First-principles data

At the DFT-r2SCAN level, hexagonal antiperovskite Ba3SbN (P63/mmc) shows a density of 5.46 g/cm³, an energy above competing phases of -123 meV/atom and a cohesive energy of 3.78 eV/atom. According to DFT-r2SCAN, monoclinic Li2Ti3VN6 (Pm) has a density of 3.73 g/cm³, an energy above competing phases of 24 meV/atom and a cohesive energy of 5.69 eV/atom.